Computed values

r²SCAN+rVV10 run on Li3InSb2 (I-42d) finished: energy of formation = -0.57 eV/atom
r²SCAN run on Pb3Ru3O10 (I-4m2) finished: energy of formation = -1.25 eV/atom
PBEsol run on Hf3V2N6 (R-3m) finished: energy of formation = -1.50 eV/atom
r²SCAN run on Ba5Ge4S3 (P2_1/m) finished: energy of formation = -1.47 eV/atom